First-principles data

Formula & Case & Functional & Highest harmonic wavenumber [cm-1] \\
\hline
aqueous [Ni(C2F3O2)(H2O)5]⁺ & octahedral, triplet, ligand bound by 1 carboxyl O; ligand, in any protonation state: trifluoroacetate & B3LYP-D4/C-PCM with no outer waters & 3822 \\
aqueous [Cu(C2H3O2)(OH)(H2O)3] & square pyramidal, doublet, ligand bound by 1 carboxyl O; ligand, in any protonation state: acetate & B3LYP-D4/C-PCM with no outer waters & 3840 \\
[TiF$_{3}$(H$_{2}$O)$_{3}$]⁺ dissolved in water & distorted octahedral coordination, spin singlet & B3LYP-D4/C-PCM with no outer waters & 3807 \\
aqueous [Ga(C3H4N2)(H2O)5]³⁺ & octahedral, singlet, ligand bound by 1 ring N, protonated at ring N; ligand, in any protonation state: pyrazole & B3LYP-D4/C-PCM with no outer waters & 3787 \\